DFT results

Crystal & Space group & System & measured & Functional & Result \\
\hline
LuAgSe2 & P212121 & - & density 7.64 g/cm³ (orthorhombic, AgErSe2 type, X-ray density) & r²SCAN+rVV10 & calculated density 7.80 g/cm³; ΔE vs. competing phases 7 meV per atom; cohesive energy E$_{c}$ 4.64 eV atom⁻¹ \\
CrCa$_{3}$N$_{3}$ & R$\bar{3}$ & - & - & r2SCAN meta-GGA & calculated density 3.29 g/cm³; ΔE vs. competing phases 11 meV per atom; cohesive energy E$_{c}$ 4.52 eV atom⁻¹; DOS at the Fermi level 0.20 per eV per atom \\
AlPO4 & P63mc & - & AlPO4 (trigonal, P3121): density 2.566 g/cm³ (293 K) & r2SCAN meta-GGA & calculated density 1.93 g/cm³; ΔE vs. competing phases 24 meV per atom; cohesive energy E$_{c}$ 5.89 eV atom⁻¹ \\
LiMo3Se3Br & P-1 & no spin & - & r2SCAN meta-GGA & calculated density 6.18 g/cm³; cohesive energy E$_{c}$ 4.22 eV atom⁻¹ \\
AgYS2 & I41md & - & - & r2SCAN meta-GGA & calculated density 4.93 g/cm³; ΔE vs. competing phases 21 meV per atom; cohesive energy E$_{c}$ 4.77 eV atom⁻¹ \\
RuLiIF$_{5}$ & P$\bar{1}$ & - & - & r²SCAN+rVV10 & calculated density 4.34 g/cm³; ΔE vs. competing phases 50 meV per atom; cohesive energy E$_{c}$ 3.80 eV atom⁻¹ \\
CrSr$_{3}$O$_{5}$ & I4cm & - & - & r²SCAN+U & calculated density 4.92 g/cm³; ΔE vs. competing phases 29 meV per atom \\
SnCd$_{3}$As$_{2}$Te$_{2}$ & Pmc2$_{1}$ & - & - & r²SCAN+rVV10 & calculated density 5.66 g/cm³; ΔE vs. competing phases 62 meV per atom; cohesive energy E$_{c}$ 2.61 eV atom⁻¹ \\
nickel germanide & P6$_{3}$/mmc & - & - & r2SCAN meta-GGA & calculated density 7.93 g/cm³; ΔE vs. competing phases 28 meV per atom; cohesive energy E$_{c}$ 4.50 eV atom⁻¹; DOS at the Fermi level 0.44 per eV per atom \\
HgLaCsS$_{3}$ & Cmcm & - & - & r²SCAN+rVV10 & calculated density 5.21 g/cm³; cohesive energy E$_{c}$ 4.06 eV atom⁻¹ \\
AuPd$_{2}$Eu & P4/mmm & - & - & r2SCAN meta-GGA & calculated density 12.53 g/cm³; ΔE vs. competing phases 45 meV per atom; cohesive energy E$_{c}$ 4.09 eV atom⁻¹; DOS at the Fermi level 1.20 per eV per atom \\
W$_{3}$P & I$\bar{4}$ & - & - & r2SCAN meta-GGA & calculated density 16.54 g/cm³; ΔE vs. competing phases 103 meV per atom; cohesive energy E$_{c}$ 6.93 eV atom⁻¹; DOS at the Fermi level 0.49 per eV per atom \\
IrRe$_{3}$ & P6$_{3}$/mmc & - & - & GGA-PBE & calculated density 21.12 g/cm³; ΔE vs. competing phases -122 meV per atom; cohesive energy E$_{c}$ 7.94 eV atom⁻¹; DOS at the Fermi level 0.83 per eV per atom \\
MnTcO4 & P-1 & - & - & r²SCAN+U & calculated density 5.41 g/cm³ \\
Al$_{2}$K$_{2}$Sb$_{2}$O$_{7}$ & P$\bar{3}$m1 & - & - & r2SCAN meta-GGA & calculated density 3.64 g/cm³; ΔE vs. competing phases -44 meV per atom; cohesive energy E$_{c}$ 4.94 eV atom⁻¹ \\
Co$_{3}$Mn$_{2}$Sc & R$\bar{3}$m & - & - & r2SCAN meta-GGA & calculated density 6.59 g/cm³; cohesive energy E$_{c}$ 4.11 eV atom⁻¹; DOS at the Fermi level 0.468 per eV per atom \\
ScYSe$_{3}$ & Cmcm & - & - & r²SCAN+rVV10 & calculated density 5.26 g/cm³; ΔE vs. competing phases 2 meV per atom; cohesive energy E$_{c}$ 5.41 eV atom⁻¹ \\
CdSiTe$_{3}$ & C2/m & - & - & r²SCAN+rVV10 & calculated density 5.07 g/cm³; ΔE vs. competing phases 54 meV per atom; cohesive energy E$_{c}$ 2.91 eV atom⁻¹ \\
K$_{3}$NiO$_{6}$ & P$\bar{1}$ & - & - & r2SCAN meta-GGA & calculated density 2.60 g/cm³; ΔE vs. competing phases 32 meV per atom; cohesive energy E$_{c}$ 3.50 eV atom⁻¹ \\
Mg$_{4}$Mn$_{5}$As$_{6}$O$_{24}$ & C2 & - & - & r²SCAN+U & calculated density 4.33 g/cm³; ΔE vs. competing phases 28 meV per atom \\
SnPdNa & I$\bar{4}$2m & - & - & r2SCAN meta-GGA & calculated density 5.74 g/cm³; ΔE vs. competing phases 29 meV per atom; cohesive energy E$_{c}$ 3.22 eV atom⁻¹; DOS at the Fermi level 0.08 per eV per atom \\
BeRuP & F$\bar{4}$3m & - & - & r2SCAN meta-GGA & calculated density 5.95 g/cm³; cohesive energy E$_{c}$ 4.62 eV atom⁻¹; DOS at the Fermi level 0.50 per eV per atom \\
CrNaTe$_{2}$ & R$\bar{3}$m & - & - & r2SCAN meta-GGA & calculated density 5.19 g/cm³; ΔE vs. competing phases 12 meV per atom; cohesive energy E$_{c}$ 3.03 eV atom⁻¹ \\
TlRbS & P4/nmm & - & - & r²SCAN+rVV10 & calculated density 5.61 g/cm³; ΔE vs. competing phases 104 meV per atom; cohesive energy E$_{c}$ 2.87 eV atom⁻¹ \\